Within DD-r2SCAN, B on Si's site next to interstitial Li in α-quartz SiO2 (P3221) (in its lowest form at each charge) (remark: the supercell may bias an open shell's anisotropy; not checked against measurements) is found to have a lowest principal value of the force dipole tensor at defect charge q = +1, Fermi level at the top of the valence band (positive when it dilates the crystal) of -4.7 eV, a middle of the three eigenvalues of the elastic dipole P, charge state q = +1, Fermi level pinned at the VBM, P > 0 for expansion of -2.8 eV and a highest principal component of the elastic dipole tensor, P_max (charge state +1, Fermi level at the valence band maximum, positive for expansion of the host) of 7.0 eV.